DFT results

Compound	Symmetry	Method	Result
orthorhombic Ca1 Fe1 Ni1 O9 P2	Pnma, #62	r2SCAN+U	mean Bader charge (Ca) 1.68 e; mean Bader charge (Ni) 1.44 e; mean Bader charge (Fe) 2.02 e; mean Bader charge (P) 3.88 e; mean Bader charge (O) -1.43 e
MgAu2	C2/m	DFT-r2SCAN	mean Bader basin volume (Mg) 5.7 Å³; mean Bader basin volume (Au) 23.3 Å³
monoclinic Hf2 Se3	C2/m, #12	DFT-r2SCAN	electrons per atom (filled shells, Hf 5d) 3.0; electrons per atom (filled shells, Se 4p) 4.5; band centre from the Fermi level (filled shells, Se 4p) -4.61 eV
orthorhombic At2 Br1 Ti1	Amm2, #38	r2SCAN+rVV10	electron mass (along c) 1.8 m_e; electron mass (along b) 4.2 m_e; electron mass (along a) 18 m_e
orthorhombic Au14 Ga1 Pd1	Amm2, #38	DFT-r2SCAN	mean Bader charge (Pd) -0.01 e; mean Bader charge (Au) -0.05 e; mean Bader charge (Ga) 0.72 e
MnCo3Ir12	P4/mmm	DFT-r2SCAN	states at Fermi level with spin-orbit coupling 0.96 per eV per atom; cohesive energy with spin-orbit coupling 5.90 eV/atom
orthorhombic B1 Ni1 V1	Cmcm, #63	DFT-r2SCAN	reflectance (450 nm) 59 %; reflectance (550 nm) 57 %; reflectance (633 nm) 56 %; reflectance (650 nm) 57 %
tetragonal Ca2 Ir3 P4 Rh1	P-4m2, #115	DFT-r2SCAN	electrons per atom (filled shells, Rh 4d) 8.3; band centre from the Fermi level (filled shells, Rh 4d) -3.35 eV; electrons per atom (filled shells, Ir 5d) 8.0; band centre from the Fermi level (filled shells, Ir 5d) -3.77 eV; electrons per atom (filled shells, P 3p) 3.7; band centre from the Fermi level (filled shells, P 3p) -5.11 eV
tetragonal Sn6 Sr1 Y1	P4/mmm, #123	DFT-r2SCAN	bulk modulus 54 GPa
rhombohedral Mn1 O8 Rb2 Zr3	R3m, #160	r2SCAN+U shifted to the HSE06 gap	refractive index at 589 nm (across c) 1.89; refractive index at 589 nm (along c) 1.74
monoclinic Ga1 O6 Sr2 Ta1	C2/m, #12	DFT-r2SCAN	nearest neighbours (Ga–O) 1.98 Å; nearest neighbours (Ta–O) 1.98 Å; nearest neighbours (Sr–O) 2.59 Å
rhombohedral F6 In2 Sn1 Zn1	R-3, #148	DFT-r2SCAN	electron mass (in the ab plane) 0.75 m_e; electron mass (along c) 0.33 m_e
triclinic B10 Ca5 O30 Sn4 Ti1	P-1, #2	DFT-r2SCAN	energy above hull 3 meV/atom; cohesive energy 6.22 eV/atom; density 3.99 g/cm³; formation energy with spin-orbit coupling -2.711 eV/atom
tetragonal Cu1 Ga1 Mg6	I4/mmm, #139	DFT-r2SCAN	states at the Fermi level per eV per atom of its element (Cu 3d) 0.073; states at the Fermi level per eV per atom of its element (Ga 4s) 0.065; states at the Fermi level per eV per atom of its element (Ga 4p) 0.46
tetragonal Ag2 Mn1 S4 Sr1	I-42m, #121	DFT-r2SCAN	nearest neighbours (Mn–S) 2.29 Å; nearest neighbours (Ag–S) 2.53 Å; nearest neighbours (Sr–S) 3.15 Å
trigonal Ge1 Hg1 S1	P3m1, #156	r2SCAN+rVV10	bulk over shear modulus 3.04; longitudinal sound speed 2.32 km/s; transverse sound speed 1.11 km/s; mean sound speed 1.25 km/s; Debye temperature 127 K; minimum lattice thermal conductivity 0.30 W/(m K)